Simulation summary

Crystal, Case, Theory, Remark, Result
gas-phase electron-impact dissociative ionization TiHCl3 + e⁻ → Cl⁺ + TiHCl2 + 2e⁻, -, B2GP-PLYP-D3(BJ)//ωB97X-D3(BJ), not checked against measurements, minimum energy thermochemically required for the reaction at 0 K 17.17 eV
"Co native oxide surface model: wurtzite CoO(0001), 5.7 OH/nm², all bridging", "reaction O-H* + Ru(EtCp)2 → O-Ru(EtCp)* + EtCpH (Ru(EtCp)2 = bis(ethylcyclopentadienyl)ruthenium) at a full inhibitor layer of acetic acid (bound by AcOH + OH* → C2H3O2* + H2O; 5.7 per nm²), less one molecule per cell,, 1.40 nm² surface unit cell", rev-vdW-DF2//r2SCAN+rVV10, not checked against measurements; this method nearly closes the oxide's gap, ΔEr for forming the adsorbed products from the non-interacting reactants 1.05 eV; ΔE_rxn (separated reactants → separated products) 1.57 eV
an isolated pair of neutral Cl and Lu atoms, "lowest electronic state found, relative to the separate atoms", scalar-relativistic MP2, not checked against measurements, potential energy of interaction with the atoms 0.45 Å apart 2311.3 eV; potential energy of interaction with the atoms 0.5 Å apart 1650.4 eV; potential energy of interaction with the atoms 0.6 Å apart 892.4 eV; potential energy of interaction with the atoms 0.7 Å apart 523.0 eV; potential energy of interaction with the atoms 0.8 Å apart 321.3 eV; potential energy of interaction with the atoms 0.9 Å apart 199.7 eV
bare Rh(111), "Cl atom (in Cl3Si; bonded to Si, and to Rh of the surface; one of 2 alike) of reacted SiCl4 (split into Cl3Si (on Rh) and Cl (on Rh)), coverage 1.01 per nm²", RPBE ΔSCF on r2SCAN+rVV10 geometries, not checked against measurements; other products may be lower, Cl 2p3/2 core-level shift (CLS) from Cl bound to Si in gas-phase SiCl4 after conversion to the vacuum scale by adding the adsorbate-free surface's work function -2.56 eV
Ir on Pd's site in amorphous Pd80Si20, mean over sites, RPBE on r2SCAN geometries, not checked against measurements; a learned potential made the glass, substitution energy relative to bulk Ir and bulk Pd 0.79 eV
aqueous-phase Ta–O bond scission by HF + H3O⁺ in the Ta2O5 model cluster TaO(OH)2-OTaO(OH)2, "microsolvated by 3 additional waters, etchant at 1 mol L⁻¹ with its components already associated, alternative to the lowest-energy path found, new group first adds to the metal", LC-ωPBE-D3(BJ)/SMD//B3LYP-D4, "this method missed its lab check; the metal has fewer neighbors than in many solids, so may react far more easily than its film; the metal may hold too few waters; ωB97M-V's barriers on metals are below measured ones; forms with a further bridge, which can be much lower, were left out", "effective activation Gibbs energy at 25 °C (maximum rise above the lowest preceding minimum, reactants included) 75.9 kJ mol⁻¹"
gas-phase dissociation MoMeF2⁺ → MoF2 + CH3⁺, -, ωB97M-V//ωB97X-D3(BJ), not checked against measurements, D(0 K) 3.89 eV
cation–anion co-doped tetragonal HfO2 (P42/nmc) with Al on 12.5% of cation sites and F on 6.25% of anion sites, "no applied stress, one SQS realization with cell contents Hf28Al4O60F4", r2SCAN+rVV10, "the tetragonal cell is distorted, and is tetragonal only on average", ECN(Al) 4.8; average length of bonds to Al 1.849 Å; ECN(Hf) 6.4; average length of bonds to Hf 2.122 Å; ECN(O) 3.1; average length of bonds to O 2.080 Å